DFT results

antipolar o-Hf0.5Zr0.5O2 (Pbca) with 6.25% Gd cation substitution compensated by 1.56% vacancies on the O sublattice, coherent with the (001) plane of the polar phase at -1% biaxial strain, in its own most stable orientation, one SQS supercell (Hf15Zr15Gd2O63) / DFT (PBEsol) (remark: not checked against measurements) / film energy relative to the polar orthorhombic phase (Pca2_1) film: -14.1 meV per formula unit
polar orthorhombic ZrO2 (space group Pca2_1) with 6.25% of the cations replaced by Y and 6.25% by Ta, coherent with the (001) plane of the polar phase at +2% biaxial strain, in its own most stable orientation, one SQS supercell (Zr28Y2Ta2O64) / HSE06 on r2SCAN+rVV10 geometries (remark: not checked against measurements) / film energy relative to the polar orthorhombic phase (Pca2_1) film: -11.7 meV per formula unit